Computed values

interstitial hydrogen in amorphous InGaZnO4 quenched at 270 K/ps, q = +1, hydroxyl, r(O–Zn) = 2.04 Å, r(O–In) = 2.22 Å, r(H···O) = 2.1 Å for the next-nearest O | r2SCAN (remark: a learned potential made the glass; this method's wavenumbers just missed their lab check) | O-H stretching vibration wavenumber without anharmonic correction 3621 cm⁻¹ | oxygen–hydrogen bond length 0.972 Å | Bader charge of the hydrogen atom 0.57 e
hydrogenated amorphous silicon carbide (SiC:H) with 42% H (modelled as Si40C44H60), one Ne atom, at one cell's lowest site, centred 2.33 Å from the nearest atom of the undisturbed glass, closest contact Ne to H 2.38 Å | rev-vdW-DF2 on r²SCAN+rVV10 geometries (remark: not checked against measurements; the glass is a bond-switching model) | solution energy (relative to the free gas, negative if bound) -0.02 eV
gaseous HfBr(NMe2)3⁻, doublet, anion of: bromotris(dimethylamido)hafnium | ωB97X-D3(BJ) (remark: the ion is at best metastable) | Hf partial atomic charge (Hirshfeld) 0.45 e | Br partial atomic charge (Hirshfeld) -0.41 e | Hirshfeld charge of the most electron-rich dimethylamido ligand -0.36 e | maximum dimethylamido ligand charge (Hirshfeld) -0.32 e | Hirshfeld spin on Hf 0.77 | Hirshfeld spin on Br 0.05
amorphous TiO2 with 4.1 OH per nm², tricarbonyl(trimethylenemethane)ruthenium adsorbed on a full inhibitor layer of acetylacetone (enol) (bound by Hacac + OH* → C5H7O2* + H2O; 2.0 per nm²), less one molecule per cell,, 1.46 nm² cell | transition-state theory on optB88-vdW//r²SCAN+rVV10 (remark: not checked against measurements; one patch of a glass that a learned potential made; with estimated vibrations) | E_a(molecular desorption, 250 °C) in the Arrhenius rate law 0.85 eV | log10 of the rate constant for non-dissociative desorption in s⁻¹ at 150 °C 7.4 | log10 of the rate constant for non-dissociative desorption in s⁻¹ at 250 °C 9.4 | log10 of the rate constant for non-dissociative desorption in s⁻¹ at 350 °C 10.7
IrAl (Pm-3m, cubic), freestanding 0.75-nm-thick (100)-oriented thin film, thickness 5 atomic layers, two Al-terminated surfaces, T = 300 K, I ∥ [011] | r2SCAN (remark: not checked against measurements; magnetic here, unlike the bulk, perhaps spuriously) | Sharvin conductance per unit width 3.99 G₀/nm | ballistic conductance per unit area 0.413 ×10¹⁵ S/m² | area-normalized ballistic conductance relative to bulk 1.35 | conductivity relative to bulk at the same constant relaxation time 0.947 | proportion of the ballistic conductance G_bal in the spin channel with the higher transmission 50 %
Rh(111) (clean surface), surface Rh atom (bonded to 9 Rh, and to N of the adsorbate; 0.1 Å above the adsorbate-free surface's top heavy atom) beside intact adsorbed aniline, θ = 1.01 nm⁻² | r²SCAN ΔSCF on r²SCAN+rVV10 geometries (remark: its lab check passed, but had no case like this) | Rh 3d5/2 binding energy (referenced to the Fermi level, calibrated to one measured line) 307.11 eV | Rh 3d5/2 relative binding energy (substrate line set to zero) -0.11 eV | Rh 3d5/2 CLS in the initial-state approximation, relative to the substrate peak -0.26 eV | final-state relaxation term in BE(Rh 3d5/2) − BE(substrate Rh 3d5/2) 0.15 eV
a-SiO2 with a surface OH coverage of 4.1 per nm², Si(NCO)4 adsorbed, lateral cell area 1.45 nm², under 10 Pa of gas | transition-state theory on HSE06-D3(BJ)//r²SCAN+rVV10 (remark: not checked against measurements; one patch of a glass that a learned potential made; the reference surface relaxed to a lower form; the slab has a lower form) | log10(equilibrium coverage) of the molecularly adsorbed species at 250 °C, as a fraction of sites and with reactions neglected -5.2
W(110) (clean surface), Mo atom (bonded to 2 O and 2 Cl, and to 2 W of the surface) of intact adsorbed MoO2Cl2, θ = 0.88 nm⁻² | PBEsol ΔSCF on r²SCAN+rVV10 geometries (remark: its lab check passed, but had no case like this; partly dissociated, with a bond stretched by over 18%; its calibration, in a metal, may not carry over; at best metastable, as a reacted form is lower; less sure for a transition metal in a compound) | Mo 3d5/2 binding energy (referenced to the Fermi level, calibrated to one measured line) 228.13 eV
gaseous NbI, name: niobium monoiodide | ωB97X-D3(BJ) | zero-point vibrational energy (ZPVE) 0.015 eV | harmonic wave number ν̃_harm 242 cm⁻¹
*Al(CH3)F2 → *Al(CH3)F + *F on RuAl(100) (Al-terminated) | optB88-vdW//rev-vdW-DF2 (remark: this method puts whole depositions too far uphill) | reaction energy E_rxn, non-interacting separate adsorbates 0.80 eV
gas-phase reaction SiCl(CH3)3 + HOSiH2OSiH2OH → Si(CH3)3(OSiH2OSiH2OH) + HCl, second reactant: a molecular model of a pair of neighbouring silanols; surface modeled: silica | ωB97M-V//ωB97X-D3(BJ) | Eckart tunneling correction factor for the highest transition state at 100 °C 1 | Eckart tunneling correction factor for the highest transition state at 200 °C 1 | Eckart tunneling correction factor for the highest transition state at 300 °C 1 | Eckart tunneling correction factor for the highest transition state at 400 °C 1
InF3 (01-12), reaction In(py)* + pyridine(g) → In(py)2* (py = pyridine) at a top In atom (originally bonded to 6 F), A = 1.17 nm² per surface cell | RPBE//r²SCAN+rVV10 (remark: not checked against measurements; a state may be metastable; crowded by its periodic images) | reaction energy of ligand uptake -0.09 eV